DFT (r2SCAN) gives Tl₂AsBi in I4̄2d, tetragonal (biaxial ε∥ = +1.2%, (110) plane) an out-of-plane strain ε⊥ for the (110) orientation of -0.979 %.
hybrid DFT (HSE06) gives chalcopyrite ZnSnSb₂ (biaxial ε∥ = -2%, (110) plane) an out-of-plane strain ε⊥ for the (110) orientation of 1.283 %.
hybrid DFT (HSE06) gives stannite Cu₂HgGeS₄ in I4̄2m, tetragonal (biaxial ε∥ = -3%, (110) plane) an out-of-plane strain ε⊥ for the (110) orientation of 2.380 %.
hybrid DFT (HSE06) gives WO₃ in P4̄2₁m, tetragonal (biaxial ε∥ = +1.5%, (110) plane) an out-of-plane strain ε⊥ for the (110) orientation of -1.279 %.
DFT (r2SCAN) gives WGe₂ in I4/mmm, tetragonal (biaxial ε∥ = -1.2%, (110) plane) an out-of-plane strain ε⊥ for the (110) orientation of 0.412 %.
DFT (r2SCAN) gives D022 NbAl₃ (biaxial ε∥ = -1%, (110) plane) an out-of-plane strain ε⊥ for the (110) orientation of 0.267 %.
hybrid DFT (HSE06) predicts that chalcopyrite AgGaS₂ in I4̄2d, tetragonal (biaxial ε∥ = +0.8%, (110) plane) has an out-of-plane strain ε⊥ for the (110) orientation of -0.689 %.
DFT (r2SCAN) predicts that Ti₂VPtN in P4/mmm, tetragonal (biaxial ε∥ = -0.5%, (110) plane) has an out-of-plane strain ε⊥ for the (110) orientation of 0.378 %.
DFT (r2SCAN) gives RhIn3 in P42/mnm (+0.75% biaxial strain in the (110) plane) an out-of-plane strain ε⊥ for the (110) orientation of -0.497 %.
DFT (r2SCAN) gives Ta₃B₂ in P4/mbm, tetragonal (biaxial ε∥ = -3%, (110) plane) an out-of-plane strain ε⊥ for the (110) orientation of 2.015 %.
DFT (r2SCAN) gives Hf₂Ge in I4/mcm, tetragonal (biaxial ε∥ = -0.8%, (110) plane) an out-of-plane strain ε⊥ for the (110) orientation of 0.509 %.
hybrid DFT (HSE06) predicts that ordered Mg₀.₂₅Cd₀.₇₅Te in I4̄2m, tetragonal (biaxial ε∥ = +0.75%, (110) plane) has an out-of-plane strain ε⊥ for the (110) orientation of -0.655 %.
DFT (PBEsol) gives RaCr₂Bi₂ in I4/mmm, tetragonal (biaxial ε∥ = -1%, (110) plane) an out-of-plane strain ε⊥ for the (110) orientation of 1.055 %.
DFT (r2SCAN) predicts that β-PbO₂ in P4₂/mnm, tetragonal (biaxial ε∥ = +0.5%, (110) plane) has an out-of-plane strain ε⊥ for the (110) orientation of -0.209 %.
DFT (r2SCAN) gives Ti₂Nb₂MoNi in P4mm, tetragonal (biaxial ε∥ = -1.5%, (110) plane) an out-of-plane strain ε⊥ for the (110) orientation of 2.111 %.
hybrid DFT (HSE06) gives chalcopyrite ZnGeP₂ in I4̄2d, tetragonal (biaxial ε∥ = -1.5%, (110) plane) an out-of-plane strain ε⊥ for the (110) orientation of 0.828 %.
DFT (r2SCAN) gives Ag₆SnSO₈ in I4₁/amd, tetragonal (biaxial ε∥ = +2%, (110) plane) an out-of-plane strain ε⊥ for the (110) orientation of -2.334 %.
DFT (r2SCAN) predicts that Ba₃Sr₅Ti₈O₂₄ in P4/mmm, tetragonal (biaxial ε∥ = +3%, (110) plane) has an out-of-plane strain ε⊥ for the (110) orientation of -1.325 %.
DFT (PBEsol) gives Ti₄CoCu in P4/mmm, tetragonal (biaxial ε∥ = +1%, (110) plane) an out-of-plane strain ε⊥ for the (110) orientation of -1.035 %.
DFT (r2SCAN) predicts that Ca₂Ni₂O₅ in P4/mmm, tetragonal (biaxial ε∥ = +1.2%, (110) plane) has an out-of-plane strain ε⊥ for the (110) orientation of -0.663 %.
DFT (r2SCAN) gives Pd₅Ag₂As in I4/mmm, tetragonal (biaxial ε∥ = -1.5%, (110) plane) an out-of-plane strain ε⊥ for the (110) orientation of 2.715 %.
DFT (r2SCAN) gives SrHg₂Ga₂ in P4/nmm, tetragonal (biaxial ε∥ = +2%, (110) plane) an out-of-plane strain ε⊥ for the (110) orientation of -1.526 %.
DFT (r2SCAN) gives AgPtAu₆ in I4/mmm, tetragonal (biaxial ε∥ = +0.75%, (110) plane) an out-of-plane strain ε⊥ for the (110) orientation of -1.113 %.
DFT (r2SCAN) predicts that Sr₄Hf₃O₁₀ in I4/mmm, tetragonal (biaxial ε∥ = -0.5%, (110) plane) has an out-of-plane strain ε⊥ for the (110) orientation of 0.357 %.
hybrid DFT (HSE06) gives chalcopyrite-type ZnSnP₂ (biaxial ε∥ = +2%, (110) plane) an out-of-plane strain ε⊥ for the (110) orientation of -1.089 %.
DFT (r2SCAN) predicts that Pt₄CuZn₃ in I4/mmm, tetragonal (biaxial ε∥ = -3%, (110) plane) has an out-of-plane strain ε⊥ for the (110) orientation of 3.364 %.
DFT (r2SCAN) predicts that Sr₂Pd₄As₃Pb in P4̄m2, tetragonal (biaxial ε∥ = -1.5%, (110) plane) has an out-of-plane strain ε⊥ for the (110) orientation of 1.969 %.
DFT (r2SCAN) predicts that YGaSnSi in P4/mmm, tetragonal (biaxial ε∥ = +2%, (110) plane) has an out-of-plane strain ε⊥ for the (110) orientation of -1.102 %.
DFT (r2SCAN) predicts that ZrSiS in P4/nmm, tetragonal (biaxial ε∥ = -1%, (110) plane) has an out-of-plane strain ε⊥ for the (110) orientation of 0.447 %.
DFT (r2SCAN) predicts that chalcopyrite CuAlS₂ (biaxial ε∥ = -1%, (110) plane) has an out-of-plane strain ε⊥ for the (110) orientation of 0.825 %.
hybrid DFT (HSE06) gives RuIn₃ in P4₂/mnm, tetragonal (biaxial ε∥ = +2%, (110) plane) an out-of-plane strain ε⊥ for the (110) orientation of -1.218 %.
hybrid DFT (HSE06) predicts that W3MoO12 in I4mm (-1% biaxial strain in the (110) plane) has an out-of-plane strain ε⊥ for the (110) orientation of 0.788 %.